Calculated properties

* AuNi₂ (I4/mmm, tetragonal): HSE (remark: doubtful: the cell isn't fully relaxed) formation energy from the elements -0.03 eV atom⁻¹
* Hf₂RhZn (Fm3̄m, cubic): HSE formation energy from the elements -0.50 eV atom⁻¹